According to HSE06-D3(BJ)//r2SCAN+rVV10, TiCl4 adsorbed on methyl-terminated amorphous SiO₂ with residual OH (2.8 Si-CH₃ and 1.4 OH per nm²), a model of SiOCH (slab cell with a surface area of 1.45 nm²) (remark: not checked against measurements; one patch of a glass that a learned potential made; the slab may have a lower form) has a molecular adsorption energy (negative if bound) of -0.70 eV.